| Formula | System | Theory | Remark | Result |
|---|---|---|---|---|
| stibnite (diantimony trisulfide) | B interstitial ($\mathrm{B_{i}}$) | r2SCAN+rVV10 with HSE06 band edges | a lower state may be missing | (3+/+) CTL above the VBM 0.85 eV; (3+/+) CTL below the CBM 0.98 eV; (+/-) CTL above the VBM 1.45 eV; (+/-) CTL below the CBM 0.37 eV |
| aqueous F⁻-assisted H$_2$O$_2$ oxidation of the Si-Si bond of SiF$_3$-SiH$_3$, a cluster model for silicon | 3 extra explicit water molecules, etchant 1 M with components pre-complexed, non-lowest alternative, multi-step oxidation | LC-ωPBE-D3(BJ)/SMD//B3LYP-D4 | this method missed its lab check | Gibbs energy of activation at 25 °C taken as the largest increase from the reactants or any preceding minimum 58.8 kJ/mol |
| interstitial Ag in organosilicate glass (SiCOH), CH3/Si = 1/3 | charge state -1, E$_F$ at midgap, averaged over the lowest-energy site of each cell | PBEsol on r2SCAN geometries | not checked against measurements; the glass is a bond-switching model | formation energy in the Ag-rich limit (bulk Ag reference) 4.17 eV; E$_{sol}$ vs. isolated Ag atom 1.09 eV |
| amorphous indium-gallium oxide (1:1 In:Ga) | O atom (of a hydroxyl; neighbours Ga at 1.98 Å (which has 5 O), In at 2.03 Å (4 O); H at 0.990 Å; 0.99 Å from the defect) at interstitial H (charge +1; as a hydroxyl; nearest metals In at 2.4 Å, Ga at 2.4 Å, Ga at 2.5 Å, In at 2.6 Å and In at 3.8 Å) | LAK ΔSCF on r2SCAN geometries | a learned potential made the glass; without the cell's charged background, about 0.2 eV higher per unit of positive charge | O 1s core-level binding energy shift relative to the O average in the defect-free film 1.74 eV |